Compound	System	Method	Remark	Result
amorphous TiSi2O6	one Kr atom, at one cell's bottleneck, in a ring of 3 Ti, 4 Si and 7 O atoms, centred 2.19 Å from the nearest atom of the undisturbed glass, closest contact Kr to O 2.66 Å	PBE0-D3(BJ) on r2SCAN+rVV10 geometries	not checked against measurements; a learned potential made the glass	permeation barrier (highest point on the lowest-barrier path through the glass, relative to the free gas) 2.07 eV
vitreous GeS₂	one N2 molecule, at one cell's bottleneck, in a ring of 9 Ge and 9 S atoms, centred 2.42 Å from the nearest atom of the undisturbed glass, closest contact N to S 3.11 Å	r2SCAN+rVV10	not checked against measurements; a learned potential made the glass; the energy may include a settling of the glass	permeation barrier (highest point on the lowest-barrier path through the glass, relative to the free gas) 0.30 eV; diffusion barrier (highest point on the lowest-barrier path through the glass, relative to the lowest-energy site) 0.55 eV; ZPE-corrected minus uncorrected permeation barrier 0.03 eV
vitreous As₂Se₃	one CO2 molecule, at one cell's bottleneck, centred 2.23 Å from the nearest atom of the undisturbed glass, closest contact C to As 2.92 Å	r2SCAN on r2SCAN+rVV10 geometries	not checked against measurements; a learned potential made the glass; a lower path may be missing	permeation barrier (highest point on the lowest-barrier path through the glass, relative to the free gas) 1.29 eV; diffusion barrier (highest point on the lowest-barrier path through the glass, relative to the lowest-energy site) 1.15 eV
vitreous GeSe₂	one CH4 molecule, at one cell's bottleneck, centred 1.84 Å from the nearest atom of the undisturbed glass, closest contact H to Se 2.52 Å	r2SCAN+rVV10	not checked against measurements; a learned potential made the glass; the gas only turns or shifts at the saddle; the barrier is only a lower bound for its path; a lower path may be missing	permeation barrier (highest point on the lowest-barrier path through the glass, relative to the free gas) 0.99 eV; ZPE-corrected minus uncorrected permeation barrier 0.08 eV
vitreous HfAl₂O₅	one N2 molecule, at one cell's bottleneck, in a ring of 4 Al, 1 Hf and 5 O atoms, centred 1.92 Å from the nearest atom of the undisturbed glass, closest contact N to Hf 2.29 Å	rev-vdW-DF2 on r2SCAN+rVV10 geometries	not checked against measurements; a learned potential made the glass; for the intact gas, which may also react with the glass	permeation barrier (highest point on the lowest-barrier path through the glass, relative to the free gas) 4.29 eV
amorphous CaMgSi2O6	one H2O molecule	PBE0-D3(BJ) on r2SCAN+rVV10 geometries	not checked against measurements; a learned potential made the glass; for the intact gas, which may also react with the glass; in some cells the gas reacts beyond the saddle, or a lower path may be missing, or one of the path's saddles is unconfirmed, so the barrier may be too low	activation energy for permeation, from the gas phase to the top of the easiest path through the glass (median of 5 cells) 0.38 eV; overall diffusion barrier along the optimal minimum-energy path (MEP) through the glass, referenced to the lowest-energy site (5-cell median) 1.71 eV